single gas-phase pair of neutral Ta and Hg atoms, lowest electronic state found, spin-unrestricted | scalar-relativistic LDA (remark: unlike r2SCAN's) | N↑ − N↓ at 0.8 Å separation 3 | N↑ − N↓ at 2.2 Å separation 3 | N↑ − N↓ at 2.4 Å separation 3 | N↑ − N↓ at 2.6 Å separation 3